Relaxed structures from a DFT study of an As vacancy near the interface of pseudomorphic In0.5Ga0.5P on GaAs(001)

They can include metastable forms and reference structures, such as a clean host or a free molecule. Learned potentials proposed many of the starting structures, and made any amorphous part.

A periodic cell (As47Ga76In20P48, charge +3), relaxed in r2SCAN:
191
Lattice="11.3359 0 0 0 11.3359 0 0 0 33.8213" pbc="T T T"
Ga 8.5 2.85 0.626
Ga 2.832 2.85 0.627
Ga 2.833 8.518 0.626
Ga 8.5 8.517 0.627
Ga 5.666 0.016 0.657
Ga 11.334 0.019 0.663
Ga 5.667 5.685 0.661
Ga 11.335 5.684 0.657
As 1.402 1.465 2.068
As 7.068 1.459 2.059
As 4.257 4.252 2.063
As 9.925 4.253 2.06
As 1.4 7.127 2.059
As 7.069 7.129 2.066
As 4.26 9.919 2.061
As 9.924 9.92 2.063
Ga 2.835 0.025 3.461
Ga 8.496 0.026 3.461
Ga 5.666 2.858 3.5
Ga 11.334 2.87 3.508
Ga 2.83 5.696 3.461
Ga 8.504 5.695 3.462
Ga -0.001 8.527 3.499
Ga 5.668 8.531 3.507
As 4.246 1.439 4.898
As 9.909 1.441 4.893
As 1.412 4.307 4.909
As 7.086 4.286 4.892
As 4.238 7.111 4.897
As 9.913 7.113 4.9
As 1.418 9.954 4.893
As 7.084 9.961 4.907
Ga 5.664 0.036 6.338
Ga 11.331 0.03 6.317
Ga 2.825 2.866 6.308
Ga 8.504 2.87 6.315
Ga 0.001 5.73 6.348
Ga 5.67 5.704 6.312
Ga 2.832 8.539 6.324
Ga 8.507 8.541 6.325
As 1.413 1.447 7.724
As 7.102 1.448 7.744
As 4.24 4.288 7.715
As 9.919 4.287 7.732
As 7.08 7.125 7.726
As 4.233 9.959 7.749
As 9.925 9.96 7.746
As 1.398 7.181 7.777
Ga 11.308 2.833 9.137
Ga 5.678 2.886 9.122
Ga 2.842 5.731 9.129
Ga 8.506 5.718 9.145
Ga 5.664 8.538 9.148
Ga 2.778 0.009 9.174
Ga 8.527 0.031 9.189
Ga 0.008 8.632 9.254
As 4.272 1.409 10.539
As 1.371 4.302 10.525
As 7.064 4.304 10.54
As 9.94 1.456 10.614
As 4.231 7.143 10.564
As 9.927 7.127 10.569
As 7.084 9.944 10.566
As 1.354 10.121 10.745
Ga 3.075 3.115 11.722
Ga 8.479 2.89 11.946
Ga 5.704 0.033 12.004
Ga 5.684 5.738 11.964
Ga 11.306 5.691 12.004
Ga 2.777 8.542 11.975
Ga 8.531 8.555 11.985
Ga 0.058 0.392 12.359
As 7.137 1.41 13.39
As 9.938 4.208 13.379
As 4.285 4.298 13.416
As 1.423 7.075 13.391
As 7.139 7.083 13.388
As 4.271 9.904 13.366
As 9.944 9.986 13.401
Ga 0.054 2.458 14.428
Ga 5.705 2.806 14.768
Ga 8.526 5.623 14.832
Ga 5.679 8.445 14.805
Ga 11.305 8.481 14.767
Ga 2.777 5.623 14.855
Ga 8.49 11.285 14.878
Ga 3.055 11.074 15.081
As 1.342 4.028 16.041
As 4.287 1.45 16.231
As 9.958 1.408 16.168
As 7.075 4.207 16.212
As 4.248 7.055 16.209
As 9.935 7.073 16.21
As 7.058 9.847 16.235
As 1.363 9.836 16.252
Ga 0.001 5.547 17.532
Ga 2.784 2.817 17.635
Ga 8.524 2.804 17.628
Ga 5.661 5.632 17.629
Ga 11.314 11.33 17.637
Ga 2.841 8.434 17.682
Ga 8.503 8.457 17.669
Ga 5.679 11.287 17.653
P 1.472 1.301 18.94
P 7.159 1.304 18.926
P 4.177 4.292 18.919
P 9.868 4.293 18.922
P 1.458 6.903 18.893
P 7.137 6.962 18.944
P 4.186 9.965 18.948
P 9.863 9.966 18.939
In 5.664 2.799 20.349
In 0.004 8.437 20.335
In 11.334 2.802 20.366
Ga 2.829 5.623 20.38
Ga 8.505 5.63 20.379
In 5.669 8.466 20.372
Ga 2.827 11.303 20.393
Ga 8.505 11.3 20.39
P 4.119 1.402 21.776
P 9.785 1.402 21.78
P 1.543 4.204 21.783
P 7.211 4.202 21.77
P 4.11 7.064 21.773
P 9.788 7.066 21.773
P 1.539 9.855 21.763
P 7.213 9.877 21.782
Ga 2.834 2.806 23.223
Ga 8.497 2.807 23.222
In 5.667 5.639 23.19
In 11.335 5.642 23.199
Ga 2.831 8.471 23.22
Ga 8.504 8.475 23.22
In 0 11.298 23.188
In 5.667 11.311 23.2
P 1.529 1.387 24.613
P 7.198 1.395 24.622
P 4.131 4.23 24.619
P 9.796 4.23 24.619
P 1.53 7.062 24.621
P 7.198 7.061 24.615
P 4.127 9.897 24.616
P 9.798 9.897 24.619
Ga 2.833 5.651 26.046
Ga 8.499 5.652 26.045
Ga 2.832 11.317 26.046
Ga 8.501 11.319 26.047
In -0.001 2.814 26.05
In 5.667 2.818 26.057
In 0 8.486 26.057
In 5.668 8.485 26.052
P 4.128 1.395 27.462
P 9.798 1.396 27.463
P 1.528 4.248 27.461
P 7.197 4.251 27.464
P 4.13 7.065 27.462
P 9.797 7.064 27.463
P 1.529 9.918 27.465
P 7.196 9.917 27.462
Ga 2.832 2.827 28.869
Ga 8.501 2.829 28.87
In -0.001 5.662 28.914
In 5.667 5.663 28.915
Ga 2.833 8.496 28.871
Ga 8.5 8.496 28.87
In -0.001 11.331 28.916
In 5.667 11.33 28.915
P 1.543 1.441 30.307
P 7.211 1.441 30.306
P 4.114 4.228 30.305
P 9.783 4.228 30.307
P 1.543 7.109 30.307
P 7.211 7.109 30.307
P 4.115 9.896 30.307
P 9.783 9.896 30.307
Ga 2.832 0.006 31.709
Ga 8.5 0.006 31.709
In 0 2.84 31.748
In 5.667 2.841 31.748
Ga 2.833 5.673 31.709
Ga 8.5 5.674 31.709
In 0 8.51 31.75
In 5.668 8.508 31.749
P 4.186 1.341 33.153
P 9.855 1.341 33.154
P 1.473 4.351 33.153
P 7.14 4.352 33.155
P 4.187 7.008 33.154
P 9.854 7.009 33.153
P 1.473 10.021 33.157
P 7.141 10.018 33.154

A periodic cell (As47Ga76In20P48, charge +3), relaxed in r2SCAN:
191
Lattice="11.3359 0 0 0 11.3359 0 0 0 33.8213" pbc="T T T"
Ga 2.818 2.835 0.63
Ga 8.488 2.834 0.624
Ga 2.82 8.503 0.624
Ga 8.487 8.502 0.629
Ga 5.655 0 0.659
Ga 11.322 0.001 0.66
Ga 5.655 5.669 0.66
Ga 11.323 5.668 0.659
As 1.38 1.443 2.069
As 7.054 1.444 2.059
As 4.242 4.237 2.062
As 9.908 4.235 2.059
As 1.386 7.113 2.059
As 7.051 7.111 2.066
As 4.242 9.902 2.061
As 9.91 9.905 2.062
Ga 2.811 -0.001 3.461
Ga 8.476 0.003 3.461
Ga 5.644 2.835 3.5
Ga 11.302 2.837 3.508
Ga 2.809 5.674 3.461
Ga 8.476 5.665 3.462
Ga 5.641 8.502 3.507
Ga 11.314 8.504 3.499
As 4.218 1.416 4.893
As 9.866 1.423 4.907
As 1.391 4.267 4.893
As 7.054 4.263 4.901
As 4.211 7.086 4.906
As 9.886 7.084 4.891
As 1.392 9.93 4.898
As 7.056 9.938 4.898
Ga 5.631 0.005 6.327
Ga 11.305 0.011 6.311
Ga 2.804 2.84 6.314
Ga 8.442 2.835 6.344
Ga 5.629 5.665 6.329
Ga 11.3 5.67 6.318
Ga 2.799 8.508 6.334
Ga 8.466 8.501 6.308
As 1.387 1.425 7.724
As 4.207 4.248 7.746
As 9.881 4.255 7.731
As 1.386 7.073 7.744
As 7.044 7.094 7.726
As 4.209 9.94 7.748
As 9.88 9.933 7.714
As 6.989 1.442 7.777
Ga -0.001 2.865 9.136
Ga 8.451 5.667 9.145
Ga 5.631 8.509 9.148
Ga 11.283 8.497 9.123
Ga 8.438 11.331 9.128
Ga 2.825 0.059 9.173
Ga 2.801 5.646 9.189
Ga 5.539 2.83 9.252
As 9.866 1.467 10.524
As 9.864 7.111 10.539
As 1.427 9.902 10.541
As 1.375 4.235 10.613
As 7.044 4.246 10.569
As 4.224 7.091 10.566
As 7.026 9.942 10.564
As 4.048 1.486 10.744
Ga 11.056 11.101 11.722
Ga 11.276 5.696 11.943
Ga 5.626 0.061 11.97
Ga 8.478 2.867 12.008
Ga 5.613 5.642 11.981
Ga 2.8 8.469 12.009
Ga 8.431 8.49 11.967
Ga 2.443 2.782 12.355
As 7.091 1.41 13.39
As 4.186 4.232 13.4
As 9.964 4.239 13.379
As 1.42 7.033 13.391
As 7.083 7.031 13.388
As 4.268 9.905 13.365
As 9.875 9.892 13.416
Ga 0.377 2.782 14.425
Ga 5.687 2.866 14.765
Ga 8.545 5.646 14.832
Ga 0.026 8.467 14.77
Ga 5.723 8.492 14.805
Ga 8.545 0.059 14.855
Ga 2.883 5.682 14.879
Ga 3.095 11.115 15.082
As 10.132 1.504 16.037
As 4.321 1.482 16.25
As 1.437 4.202 16.17
As 7.106 4.226 16.207
As 4.311 7.124 16.235
As 9.951 7.107 16.212
As 1.395 9.871 16.235
As 7.126 9.912 16.208
Ga 0.015 0.051 17.6
Ga 8.622 2.834 17.562
Ga 0.029 5.647 17.594
Ga 5.711 5.667 17.634
Ga 5.733 11.328 17.647
Ga 2.839 2.857 17.674
Ga 2.882 8.49 17.689
Ga 8.536 8.509 17.664
P 1.504 1.333 18.941
P 7.237 1.349 18.891
P 4.232 4.336 18.94
P 9.905 4.331 18.922
P 1.501 6.982 18.926
P 7.179 7.004 18.943
P 4.234 10.012 18.949
P 9.906 10.022 18.919
In 5.732 2.828 20.336
In 0.034 8.506 20.348
Ga 2.867 0.007 20.393
Ga 8.545 0.004 20.379
In 0.031 2.835 20.366
Ga 2.868 5.665 20.391
Ga 8.539 5.663 20.379
In 5.702 8.5 20.373
P 4.168 1.44 21.765
P 9.819 1.435 21.782
P 1.577 4.238 21.781
P 7.251 4.236 21.775
P 4.148 7.101 21.782
P 9.822 7.104 21.768
P 1.578 9.903 21.774
P 7.251 9.913 21.773
In 5.697 0 23.196
Ga 2.87 2.835 23.216
Ga 8.529 2.834 23.225
In 0.026 5.671 23.196
In 5.696 5.663 23.193
Ga 2.859 8.502 23.225
Ga 8.531 8.503 23.217
In 0.027 11.332 23.196
P 1.562 1.417 24.612
P 7.224 1.418 24.622
P 4.158 4.254 24.62
P 9.825 4.256 24.62
P 1.556 7.087 24.621
P 7.226 7.086 24.614
P 4.157 9.924 24.618
P 9.824 9.921 24.62
Ga 2.853 0 26.046
Ga 8.52 -0.001 26.047
Ga 2.852 5.667 26.047
Ga 8.519 5.669 26.045
In 0.021 2.831 26.05
In 5.685 2.832 26.057
In 0.017 8.5 26.057
In 5.687 8.499 26.052
P 4.146 1.409 27.464
P 9.817 1.411 27.461
P 1.546 4.262 27.462
P 7.214 4.264 27.463
P 4.147 7.078 27.462
P 9.814 7.077 27.464
P 1.547 9.932 27.463
P 7.214 9.931 27.462
Ga 2.841 2.833 28.87
Ga 8.51 2.834 28.869
In 0.007 5.665 28.915
In 5.675 5.666 28.916
Ga 2.842 8.501 28.87
Ga 8.509 8.502 28.87
In 0.008 11.334 28.915
In 5.675 11.333 28.916
P 1.549 1.444 30.306
P 7.217 1.444 30.306
P 4.121 4.231 30.307
P 9.789 4.231 30.307
P 1.549 7.111 30.307
P 7.217 7.112 30.306
P 4.121 9.899 30.307
P 9.789 9.899 30.306
Ga 2.829 0.001 31.709
Ga 8.498 -0.001 31.708
In 5.664 2.832 31.75
In 11.332 2.833 31.748
Ga 2.83 5.667 31.709
Ga 8.498 5.668 31.709
In 5.665 8.5 31.749
In 11.332 8.501 31.749
P 4.179 1.333 33.156
P 9.849 1.332 33.153
P 1.467 4.342 33.154
P 7.135 4.344 33.153
P 4.181 7 33.153
P 9.848 7.001 33.154
P 1.467 10.012 33.154
P 7.136 10.01 33.154

A periodic cell (As47Ga76In20P48, charge +2, net moment 1 μB), relaxed in r2SCAN:
191
Lattice="11.3359 0 0 0 11.3359 0 0 0 33.8213" pbc="T T T"
Ga 2.817 2.837 0.632
Ga 8.487 2.836 0.625
Ga 2.82 8.505 0.625
Ga 8.486 8.504 0.629
Ga 5.654 0.002 0.66
Ga 11.321 0.003 0.661
Ga 5.654 5.671 0.661
Ga 11.322 5.67 0.66
As 1.381 1.444 2.072
As 7.054 1.445 2.062
As 4.242 4.237 2.066
As 9.908 4.236 2.063
As 1.387 7.113 2.062
As 7.052 7.112 2.068
As 4.243 9.902 2.064
As 9.91 9.905 2.066
Ga 2.811 0 3.461
Ga 8.476 0.005 3.46
Ga 5.645 2.836 3.499
Ga 11.302 2.838 3.508
Ga 2.809 5.675 3.46
Ga 8.476 5.667 3.461
Ga 5.641 8.503 3.506
Ga 11.314 8.505 3.498
As 4.22 1.415 4.896
As 9.867 1.422 4.91
As 1.392 4.266 4.897
As 7.056 4.263 4.904
As 4.213 7.085 4.909
As 9.887 7.083 4.894
As 1.393 9.929 4.901
As 7.058 9.937 4.9
Ga 5.633 0.004 6.324
Ga 11.305 0.011 6.309
Ga 2.806 2.841 6.311
Ga 8.443 2.835 6.342
Ga 5.63 5.666 6.327
Ga 11.3 5.67 6.317
Ga 2.799 8.507 6.332
Ga 8.467 8.502 6.306
As 1.389 1.424 7.725
As 4.21 4.247 7.748
As 9.883 4.254 7.735
As 1.387 7.072 7.747
As 7.046 7.093 7.728
As 4.213 9.937 7.75
As 9.882 9.932 7.717
As 6.992 1.439 7.779
Ga 0.003 2.864 9.134
Ga 8.453 5.667 9.143
Ga 5.632 8.507 9.146
Ga 11.283 8.496 9.122
Ga 8.44 11.329 9.126
Ga 2.827 0.056 9.168
Ga 5.542 2.829 9.248
Ga 2.802 5.645 9.186
As 9.867 1.466 10.525
As 9.866 7.109 10.543
As 1.429 9.9 10.541
As 1.379 4.231 10.616
As 7.046 4.245 10.571
As 4.225 7.088 10.568
As 7.028 9.94 10.566
As 4.053 1.48 10.741
Ga 11.053 11.095 11.716
Ga 11.28 5.692 11.94
Ga 5.627 0.058 11.968
Ga 8.478 2.865 12.007
Ga 5.614 5.64 11.98
Ga 2.8 8.466 12.006
Ga 8.433 8.49 11.966
Ga 2.451 2.773 12.351
As 7.091 1.409 13.392
As 4.188 4.229 13.402
As 9.966 4.236 13.38
As 1.419 7.031 13.392
As 7.082 7.032 13.388
As 4.265 9.907 13.365
As 9.877 9.891 13.418
Ga 0.376 2.776 14.43
Ga 5.686 2.863 14.762
Ga 8.545 5.645 14.831
Ga 0.028 8.467 14.767
Ga 5.72 8.494 14.805
Ga 8.545 0.057 14.851
Ga 2.882 5.679 14.874
Ga 3.085 11.126 15.071
As 10.129 1.503 16.041
As 4.318 1.48 16.249
As 1.437 4.201 16.171
As 7.104 4.225 16.207
As 4.309 7.123 16.235
As 9.951 7.107 16.213
As 1.395 9.874 16.233
As 7.124 9.913 16.209
Ga 0.015 0.049 17.598
Ga 8.619 2.835 17.562
Ga 0.027 5.647 17.592
Ga 5.71 5.666 17.632
Ga 5.731 11.327 17.645
Ga 2.839 2.856 17.671
Ga 2.883 8.491 17.685
Ga 8.535 8.509 17.661
P 1.503 1.334 18.942
P 7.232 1.35 18.892
P 4.231 4.336 18.941
P 9.904 4.331 18.922
P 1.5 6.984 18.925
P 7.177 7.005 18.943
P 9.904 10.021 18.921
P 4.233 10.012 18.95
In 5.729 2.83 20.337
In 0.033 8.506 20.347
Ga 2.865 0.008 20.391
Ga 8.543 0.005 20.376
In 0.03 2.835 20.366
Ga 2.867 5.667 20.387
Ga 8.538 5.665 20.376
In 5.702 8.5 20.373
P 4.167 1.44 21.767
P 9.817 1.435 21.782
P 1.575 4.241 21.781
P 7.25 4.239 21.776
P 4.146 7.101 21.783
P 9.821 7.104 21.769
P 1.576 9.905 21.776
P 7.249 9.915 21.774
In 5.695 0.002 23.196
Ga 2.868 2.837 23.213
Ga 8.527 2.836 23.222
In 0.024 5.672 23.196
In 5.694 5.665 23.194
Ga 2.857 8.504 23.222
Ga 8.529 8.505 23.214
In 0.026 11.334 23.196
P 1.561 1.421 24.613
P 7.223 1.422 24.622
P 4.156 4.255 24.622
P 9.823 4.256 24.621
P 1.554 7.089 24.623
P 7.224 7.089 24.615
P 4.155 9.924 24.619
P 9.822 9.921 24.621
Ga 2.851 0.002 26.043
Ga 8.518 0.002 26.044
Ga 2.85 5.67 26.044
Ga 8.518 5.671 26.042
In 0.02 2.833 26.05
In 5.684 2.834 26.058
In 0.015 8.502 26.057
In 5.685 8.501 26.053
P 4.144 1.41 27.466
P 9.815 1.411 27.463
P 1.545 4.266 27.463
P 7.213 4.268 27.464
P 4.146 7.079 27.464
P 9.812 7.078 27.466
P 1.545 9.935 27.464
P 7.212 9.934 27.463
In 0.006 0.001 28.915
In 5.674 -0.001 28.916
Ga 2.84 2.836 28.867
Ga 8.509 2.836 28.866
In 0.006 5.667 28.915
In 5.674 5.668 28.916
Ga 2.84 8.504 28.867
Ga 8.507 8.504 28.867
P 1.548 1.447 30.308
P 7.216 1.447 30.307
P 4.12 4.231 30.309
P 9.788 4.231 30.309
P 1.548 7.114 30.308
P 7.216 7.115 30.308
P 4.12 9.899 30.309
P 9.788 9.899 30.308
Ga 2.828 0.003 31.707
Ga 8.497 0.002 31.707
In 11.331 2.834 31.749
Ga 2.829 5.67 31.707
Ga 8.496 5.67 31.707
In 5.663 8.502 31.75
In 11.331 8.502 31.75
In 5.662 2.834 31.75
P 4.178 1.333 33.158
P 9.848 1.333 33.155
P 1.467 4.344 33.156
P 7.135 4.346 33.155
P 4.18 7.001 33.155
P 9.847 7.001 33.156
P 1.467 10.014 33.155
P 7.135 10.012 33.156

A periodic cell (As47Ga76In20P48, charge +2, net moment 1 μB), relaxed in r2SCAN:
191
Lattice="11.3359 0 0 0 11.3359 0 0 0 33.8213" pbc="T T T"
Ga 2.83 2.833 0.623
Ga 8.501 2.836 0.62
Ga 2.834 8.503 0.62
Ga 8.501 8.503 0.622
Ga 0.002 0.004 0.656
Ga 5.667 0 0.654
Ga 5.667 5.669 0.655
Ga 11.334 5.669 0.654
As 1.404 1.441 2.069
As 7.072 1.441 2.055
As 4.258 4.229 2.054
As 9.927 4.233 2.057
As 1.404 7.109 2.054
As 7.072 7.109 2.06
As 4.262 9.898 2.058
As 9.931 9.902 2.054
Ga 8.503 0.004 3.45
Ga 2.83 5.667 3.449
Ga 5.663 2.834 3.491
Ga 11.329 2.842 3.503
Ga 8.5 5.67 3.457
Ga 0.001 8.507 3.491
Ga 5.666 8.504 3.499
Ga 2.838 11.333 3.461
As 4.251 1.41 4.895
As 9.903 1.416 4.896
As 1.416 4.271 4.896
As 7.079 4.259 4.887
As 4.241 7.073 4.887
As 9.914 7.088 4.887
As 1.422 9.922 4.895
As 7.094 9.932 4.887
Ga 0.005 0.011 6.31
Ga 5.684 0.004 6.32
Ga 2.823 2.829 6.306
Ga 8.479 2.837 6.317
Ga 5.661 5.667 6.315
Ga 11.334 5.692 6.32
Ga 2.831 8.487 6.316
Ga 8.504 8.509 6.311
As 1.413 1.422 7.727
As 4.239 4.245 7.722
As 9.896 4.273 7.705
As 7.08 7.091 7.719
As 4.267 9.903 7.707
As 9.924 9.931 7.722
As 7.079 1.423 7.763
As 1.413 7.093 7.763
Ga 11.305 2.865 9.111
Ga 8.49 5.681 9.147
Ga 5.673 8.497 9.148
Ga 2.857 11.313 9.115
Ga 8.532 0.003 9.17
Ga 5.626 2.837 9.172
Ga 2.831 5.639 9.17
Ga 11.333 8.545 9.173
As 4.19 1.405 10.581
As 9.968 1.442 10.573
As 1.393 4.202 10.572
As 7.067 4.25 10.555
As 4.244 7.08 10.558
As 9.92 7.104 10.555
As 7.091 9.926 10.558
As 1.43 9.981 10.582
Ga 5.675 0.026 11.948
Ga 8.486 2.816 11.946
Ga 0.018 5.684 11.943
Ga 0.342 0.362 12.04
Ga 2.476 2.496 12.039
Ga 5.599 5.606 11.98
Ga 2.808 8.495 11.952
Ga 8.565 8.572 11.983
As 4.095 4.111 13.313
As 9.878 4.295 13.338
As 7.088 7.079 13.345
As 4.272 9.901 13.346
As 10.063 10.079 13.314
As 7.09 1.41 13.381
As 1.421 7.077 13.381
Ga 5.644 2.855 14.729
Ga 11.315 8.526 14.729
Ga 2.858 5.646 14.773
Ga 8.47 5.7 14.832
Ga 5.696 8.474 14.79
Ga 8.525 11.312 14.774
Ga 11.126 3.045 14.957
Ga 3.059 11.112 15.032
As 9.919 1.402 16.218
As 4.284 1.47 16.225
As 1.443 4.239 16.217
As 7.053 4.227 16.193
As 4.264 7.085 16.195
As 9.932 7.127 16.192
As 1.376 9.874 16.226
As 7.096 9.895 16.195
Ga 5.668 5.664 17.62
Ga 11.32 5.687 17.617
Ga 5.694 11.314 17.626
Ga 0.016 0.009 17.652
Ga 2.825 2.818 17.689
Ga 8.482 2.849 17.652
Ga 2.856 8.475 17.661
Ga 8.506 8.501 17.654
P 7.145 1.332 18.94
P 4.196 4.331 18.942
P 9.86 4.338 18.93
P 1.474 6.995 18.939
P 7.143 6.999 18.936
P 4.205 9.993 18.937
P 9.868 10.002 18.941
P 1.475 1.33 18.967
In 5.669 2.832 20.372
In 11.327 2.843 20.374
Ga 2.837 5.661 20.391
Ga 8.5 5.67 20.385
In 0.002 8.5 20.371
In 5.676 8.494 20.371
Ga 2.846 11.324 20.395
Ga 8.508 11.333 20.39
P 4.126 1.424 21.787
P 9.788 1.431 21.786
P 1.547 4.237 21.787
P 7.219 4.237 21.783
P 4.122 7.095 21.784
P 9.79 7.095 21.782
P 1.553 9.899 21.786
P 7.219 9.905 21.783
Ga 2.835 2.83 23.223
Ga 8.502 2.834 23.226
In 0 5.668 23.205
In 5.67 5.665 23.202
Ga 2.838 8.496 23.227
Ga 8.505 8.5 23.223
In 0.003 11.334 23.2
In 5.673 11.332 23.206
P 1.536 1.416 24.624
P 7.204 1.417 24.627
P 4.135 4.248 24.623
P 9.803 4.249 24.626
P 1.536 7.084 24.627
P 7.204 7.085 24.623
P 4.136 9.915 24.625
P 9.804 9.917 24.623
Ga 8.505 -0.001 26.045
Ga 2.835 5.665 26.046
Ga 8.503 5.668 26.045
Ga 2.836 11.334 26.045
In 0.001 2.833 26.059
In 5.668 2.833 26.059
In 0.002 8.502 26.059
In 5.67 8.5 26.059
P 4.135 1.404 27.466
P 9.803 1.405 27.466
P 1.535 4.262 27.466
P 7.202 4.262 27.466
P 4.135 7.072 27.466
P 9.803 7.073 27.466
P 1.535 9.93 27.466
P 7.204 9.93 27.466
In 0.001 -0.001 28.916
In 5.669 -0.001 28.916
Ga 2.835 2.833 28.866
Ga 8.502 2.834 28.866
In 0.001 5.668 28.915
In 5.668 5.667 28.916
Ga 2.835 8.501 28.866
Ga 8.503 8.502 28.866
P 1.548 1.442 30.306
P 7.216 1.443 30.308
P 4.119 4.226 30.307
P 9.787 4.227 30.306
P 1.548 7.11 30.308
P 7.216 7.111 30.306
P 4.12 9.894 30.306
P 9.788 9.894 30.307
Ga 2.834 0 31.702
Ga 8.503 0.001 31.704
In 0 2.835 31.745
In 5.667 2.834 31.748
Ga 2.834 5.667 31.704
Ga 8.501 5.669 31.703
In 0 8.503 31.748
In 5.668 8.502 31.746
P 4.188 1.328 33.151
P 9.859 1.33 33.151
P 1.476 4.34 33.151
P 7.144 4.342 33.151
P 4.19 6.997 33.151
P 9.857 6.997 33.151
P 1.478 10.011 33.151
P 7.145 10.009 33.151

A periodic cell (As47Ga76In20P48, charge +1), relaxed in r2SCAN:
191
Lattice="11.3359 0 0 0 11.3359 0 0 0 33.8213" pbc="T T T"
Ga 2.846 2.832 0.629
Ga 8.514 2.833 0.628
Ga 2.847 8.5 0.628
Ga 8.514 8.5 0.629
Ga 5.68 -0.001 0.659
Ga 0.012 5.667 0.659
Ga 5.681 5.667 0.664
Ga 0.014 11.335 0.666
As 1.427 1.436 2.075
As 7.089 1.435 2.065
As 4.278 4.226 2.068
As 9.946 4.228 2.066
As 1.421 7.103 2.064
As 7.091 7.104 2.071
As 4.28 9.894 2.066
As 9.945 9.893 2.069
Ga 8.52 0 3.456
Ga 0.019 2.837 3.5
Ga 5.689 2.833 3.499
Ga 2.852 5.668 3.455
Ga 8.526 5.669 3.461
Ga 0.021 8.498 3.5
Ga 5.69 8.505 3.501
Ga 2.863 11.334 3.463
As 4.286 1.402 4.912
As 9.934 1.408 4.898
As 1.444 4.262 4.904
As 7.115 4.254 4.901
As 4.267 7.077 4.897
As 9.941 7.074 4.91
As 1.445 9.924 4.898
As 7.117 9.927 4.906
Ga 5.719 0.003 6.34
Ga 2.858 2.827 6.299
Ga 8.531 2.835 6.314
Ga 0.03 5.669 6.33
Ga 5.698 5.673 6.304
Ga 2.864 8.507 6.308
Ga 8.534 8.508 6.317
Ga 0.021 11.333 6.309
As 1.437 1.417 7.724
As 4.282 4.242 7.715
As 9.951 4.238 7.747
As 1.439 7.111 7.748
As 7.115 7.086 7.729
As 4.28 9.92 7.737
As 9.953 9.925 7.748
As 7.167 1.405 7.776
Ga 5.722 2.846 9.118
Ga 2.882 5.683 9.111
Ga 8.532 5.669 9.14
Ga 5.709 8.508 9.137
Ga 2.823 11.313 9.132
Ga 8.617 0.009 9.236
Ga 0.001 2.785 9.158
Ga 0.026 8.535 9.182
As 4.294 1.381 10.527
As 1.397 4.275 10.532
As 4.298 7.071 10.543
As 7.131 4.233 10.562
As 9.94 7.092 10.566
As 7.115 9.927 10.568
As 1.442 9.951 10.625
As 10.101 1.368 10.73
Ga 3.101 3.083 11.718
Ga 2.879 8.485 11.936
Ga 8.533 2.783 11.962
Ga 0.028 5.707 11.993
Ga 5.731 5.684 11.956
Ga 8.548 8.534 11.977
Ga 5.687 11.313 11.996
Ga 0.352 0.085 12.342
As 7.088 1.409 13.392
As 4.283 4.295 13.416
As 9.892 4.279 13.356
As 1.423 7.119 13.39
As 7.096 7.119 13.387
As 4.196 9.949 13.372
As 9.963 9.959 13.402
Ga 2.48 0.053 14.495
Ga 5.628 2.778 14.801
Ga 2.805 5.701 14.806
Ga 8.45 5.671 14.847
Ga 5.624 8.523 14.786
Ga 11.286 8.488 14.817
Ga 8.479 11.304 14.806
Ga 11.114 3.005 14.982
As 4.078 1.372 16.056
As 9.88 1.394 16.245
As 1.417 4.236 16.22
As 7.026 4.209 16.211
As 4.243 7.105 16.212
As 9.887 7.087 16.229
As 1.373 9.914 16.174
As 7.041 9.896 16.21
Ga 5.559 11.332 17.537
Ga 2.825 2.784 17.631
Ga 5.637 5.658 17.624
Ga 11.291 5.669 17.638
Ga 2.81 8.518 17.626
Ga 11.33 11.308 17.633
Ga 8.442 2.837 17.674
Ga 8.461 8.496 17.661
P 1.445 1.326 18.944
P 7.058 1.315 18.898
P 4.16 4.313 18.922
P 9.831 4.32 18.947
P 1.448 7.007 18.923
P 7.107 6.992 18.944
P 4.158 10.002 18.928
P 9.829 9.995 18.938
In 5.635 2.828 20.361
In 11.309 2.822 20.371
Ga 2.804 5.658 20.367
Ga 8.471 5.663 20.388
In 5.634 8.501 20.358
In 11.306 8.496 20.364
Ga 2.806 11.33 20.384
Ga 8.447 11.329 20.358
P 4.095 1.422 21.784
P 9.743 1.417 21.767
P 1.522 4.234 21.779
P 7.187 4.228 21.78
P 4.09 7.088 21.771
P 9.764 7.09 21.783
P 1.522 9.898 21.781
P 7.184 9.9 21.778
Ga 2.811 2.83 23.218
Ga 8.477 2.826 23.217
In 5.642 5.665 23.194
In 11.315 5.663 23.2
Ga 2.811 8.492 23.217
Ga 8.478 8.498 23.216
In 5.645 11.332 23.201
In 11.303 11.332 23.188
P 1.509 1.411 24.616
P 7.183 1.411 24.625
P 4.115 4.244 24.622
P 9.782 4.24 24.62
P 1.516 7.079 24.625
P 7.182 7.08 24.62
P 4.114 9.908 24.621
P 9.781 9.911 24.622
Ga 2.82 5.663 26.044
Ga 8.487 5.662 26.04
Ga 2.816 11.33 26.038
Ga 8.488 11.331 26.044
In 5.653 2.832 26.057
In 11.321 2.83 26.057
In 5.654 8.498 26.057
In 11.321 8.499 26.057
P 4.122 1.397 27.463
P 9.792 1.398 27.467
P 1.523 4.257 27.467
P 7.192 4.258 27.467
P 4.124 7.066 27.467
P 9.791 7.066 27.465
P 1.523 9.925 27.466
P 7.192 9.925 27.468
Ga 2.828 2.829 28.865
Ga 8.496 2.83 28.866
In 5.663 5.666 28.918
In 11.33 5.666 28.917
Ga 2.829 8.498 28.866
Ga 8.497 8.498 28.866
In 5.662 11.335 28.917
In 11.331 11.334 28.918
P 1.547 1.438 30.31
P 7.215 1.438 30.311
P 4.119 4.219 30.309
P 9.787 4.219 30.31
P 1.547 7.106 30.311
P 7.215 7.106 30.31
P 4.118 9.888 30.309
P 9.787 9.887 30.309
Ga 2.839 5.665 31.706
Ga 8.506 5.665 31.706
Ga 2.838 11.333 31.706
Ga 8.507 11.333 31.707
In 0.004 2.833 31.752
In 5.672 2.834 31.752
In 0.004 8.502 31.753
In 5.672 8.501 31.751
P 4.197 1.324 33.156
P 9.868 1.323 33.159
P 1.487 4.336 33.157
P 7.154 4.338 33.158
P 4.199 6.991 33.157
P 9.865 6.992 33.156
P 1.487 10.006 33.159
P 7.155 10.005 33.157
